Computed values

Formula	Symmetry	Method	Compression modulus [GPa]
SrLa2HfO6	R-3	DFT-r2SCAN	102
Zr3Si4C7	R3m	SevenNet-0 (machine-learned potential)	187
Ca2PbO3	P-3m1	SevenNet-0+D3(BJ) (machine-learned potential)	93
Rb2NbCl6	Fm-3m	DFT-PBEsol	14
MgNbCu2	Fm-3m	DFT-r2SCAN	133
AuNaS	Cmcm	PET-OMAD-S (machine-learned potential)	22
ordered HgS0.25Te0.75	P-43m	Stillinger-Weber (force field)	47
Lu2ScInN	P4/mmm	BEEF-vdW	96